At the r2SCAN+rVV10 level, a neutral Sn atom on Si's site in clean Si(001)-2×1, strained by −1.5% in its plane (2.29 nm² cell) shows an average tin–host bond length in the first atomic layer of the surface of 2.67 Å, a d_mean of the Sn–host bonds, Sn in the 2nd atomic layer of 2.58 Å, a mean length of the Sn atom's bonds to the host (in the third atomic layer (between the dimer rows)) of 2.54 Å, a mean length of the Sn atom's bonds to the host (in the third atomic layer (under a dimer row)) of 2.74 Å, a mean length of the Sn atom's bonds to the host (in the fourth atomic layer (between the dimer rows)) of 2.54 Å and a mean length of the Sn atom's bonds to the host (in the fourth atomic layer (under a dimer row)) of 2.52 Å.